Calculated properties

Al₃RhO₆ in R3 | r2SCAN | magnetic moment per atom: 0.00 μ_B/atom
TaIr₄Si in P2₁/m | r2SCAN | calculated band-gap energy: 0.00 eV